When Si: silicon with 1 C and 2 In added, and 2 Si removed, structure 56371b is calculated with PBEsol, the ΔE vs. initial structure is -0.75 eV.